DFT results

r2SCAN meta-GGA predicts that MgNiPdZn (No. 119) has an electrons per atom (filled shells, Ni 3d) of 9.1, a band centre from the Fermi level (filled shells, Ni 3d) of -1.45 eV, an electrons per atom (filled shells, Pd 4d) of 9.6, a band centre from the Fermi level (filled shells, Pd 4d) of -3.53 eV, an electrons per atom (filled shells, Zn 3d) of 10 and a band centre from the Fermi level (filled shells, Zn 3d) of -7.32 eV.
r2SCAN+rVV10 predicts that Tl3UNp3S8 (No. 166) has an electrons per atom (filled shells, Np 6d) of 2.0, an electrons per atom (filled shells, Np 5f) of 4.1, a band centre from the Fermi level (filled shells, Np 5f) of -1.00 eV, an electrons per atom (filled shells, S 3p) of 4.5 and a band centre from the Fermi level (filled shells, S 3p) of -3.49 eV.
r2SCAN meta-GGA gives Ca2InAlS5 (No. 36) an electrons per atom (filled shells, In 5s) of 0.9, a band centre from the valence band top (filled shells, In 5s) of -5.79 eV, an electrons per atom (filled shells, In 5p) of 1.6, an electrons per atom (filled shells, Al 3p) of 1.7, an electrons per atom (filled shells, S 3p) of 5.0 and a band centre from the valence band top (filled shells, S 3p) of -1.89 eV.
r2SCAN meta-GGA gives Ti2GeSi (Amm2) an electrons per atom (filled shells, Ti 3d) of 3.1, a band centre from the Fermi level (filled shells, Ti 3d) of -2.05 eV, an electrons per atom (filled shells, Ge 4s) of 1.3, a band centre from the Fermi level (filled shells, Ge 4s) of -9.87 eV, an electrons per atom (filled shells, Ge 4p) of 3.1 and a band centre from the Fermi level (filled shells, Ge 4p) of -4.11 eV.
r2SCAN meta-GGA gives TaNb2Mo (No. 139) an electrons per atom (filled shells, Ta 5d) of 3.9, a band centre from the Fermi level (filled shells, Ta 5d) of -1.82 eV, an electrons per atom (filled shells, Nb 4d) of 4.2, a band centre from the Fermi level (filled shells, Nb 4d) of -1.76 eV, an electrons per atom (filled shells, Mo 4d) of 5.3 and a band centre from the Fermi level (filled shells, Mo 4d) of -1.92 eV.
r2SCAN meta-GGA gives Gd5Lu3O12 (No. 24) an electrons per atom (filled shells, Gd 5d) of 1.2, a band centre from the valence band top (filled shells, Gd 5d) of -2.29 eV, an electrons per atom (filled shells, Gd 4f) of 7.1, a band centre from the valence band top (filled shells, Gd 4f) of -1.97 eV, an electrons per atom (filled shells, Lu 5d) of 1.2 and a band centre from the valence band top (filled shells, Lu 5d) of -2.30 eV.
r2SCAN meta-GGA predicts that TaVPdAu (No. 99) has an electrons per atom (filled shells, Au 5d) of 9.6 and a band centre from the Fermi level (filled shells, Au 5d) of -5.03 eV.
r2SCAN meta-GGA gives YAgIn (No. 194) an electrons per atom (filled shells, Y 4d) of 2.0, a band centre from the Fermi level (filled shells, Y 4d) of -2.12 eV, an electrons per atom (filled shells, Ag 4d) of 9.7, a band centre from the Fermi level (filled shells, Ag 4d) of -5.17 eV, an electrons per atom (filled shells, In 5s) of 1.2 and a band centre from the Fermi level (filled shells, In 5s) of -5.94 eV.
r2SCAN+rVV10 predicts that PbC12N4H10Br2 (No. 2) has an electrons per atom (filled shells, N 2p) of 3.4, a band centre from the valence band top (filled shells, N 2p) of -4.31 eV, an electrons per atom (filled shells, H 1s) of 0.7, a band centre from the valence band top (filled shells, H 1s) of -6.40 eV, an electrons per atom (filled shells, Br 4p) of 5.5 and a band centre from the valence band top (filled shells, Br 4p) of -1.59 eV.
r2SCAN+U gives Pb2Cu(BO3)2 (No. 14) an electrons per atom (filled shells, B 2p) of 1.0, a band centre from the valence band top (filled shells, B 2p) of -4.79 eV, an electrons per atom (filled shells, O 2p) of 5.0 and a band centre from the valence band top (filled shells, O 2p) of -3.22 eV.
r2SCAN+U predicts that Li3Ni3FeO8 (No. 2) has an electrons per atom (filled shells, Ni 3d) of 8.0, a band centre from the valence band top (filled shells, Ni 3d) of -4.05 eV, an electrons per atom (filled shells, Fe 3d) of 5.6, a band centre from the valence band top (filled shells, Fe 3d) of -6.13 eV, an electrons per atom (filled shells, O 2p) of 5.1 and a band centre from the valence band top (filled shells, O 2p) of -3.54 eV.
r2SCAN meta-GGA gives Ba2ZnGa3Al4 (No. 115) an electrons per atom (filled shells, Ba 5p) of 5.9, a band centre from the Fermi level (filled shells, Ba 5p) of -13.43 eV, an electrons per atom (filled shells, Zn 3d) of 10, a band centre from the Fermi level (filled shells, Zn 3d) of -7.36 eV, an electrons per atom (filled shells, Ga 4s) of 1.1 and a band centre from the Fermi level (filled shells, Ga 4s) of -6.53 eV.
r2SCAN meta-GGA gives ternary skutterudite Co2Sn3Se3 an electrons per atom (filled shells, Co 3d) of 8.0, a band centre from the valence band top (filled shells, Co 3d) of -1.56 eV, an electrons per atom (filled shells, Sn 5s) of 1.6, a band centre from the valence band top (filled shells, Sn 5s) of -7.05 eV, an electrons per atom (filled shells, Sn 5p) of 2.3 and an electrons per atom (filled shells, Se 4p) of 4.4.
r2SCAN meta-GGA gives SrCuP (No. 194) an electrons per atom (filled shells, Cu 3d) of 9.8, a band centre from the Fermi level (filled shells, Cu 3d) of -3.51 eV, an electrons per atom (filled shells, P 3p) of 4.7 and a band centre from the Fermi level (filled shells, P 3p) of -3.32 eV.
r2SCAN meta-GGA gives Sc2CoIn8 (No. 123) an electrons per atom (filled shells, Sc 3d) of 2.0, a band centre from the Fermi level (filled shells, Sc 3d) of -1.85 eV, an electrons per atom (filled shells, Co 3d) of 8.1, a band centre from the Fermi level (filled shells, Co 3d) of -1.39 eV, an electrons per atom (filled shells, In 5s) of 1.1 and a band centre from the Fermi level (filled shells, In 5s) of -5.91 eV.
r2SCAN meta-GGA predicts that BaMnRhAs2 (No. 119) has an electrons per atom (filled shells, As 4s) of 1.7, a band centre from the Fermi level (filled shells, As 4s) of -11.43 eV, an electrons per atom (filled shells, As 4p) of 4.1 and a band centre from the Fermi level (filled shells, As 4p) of -3.50 eV.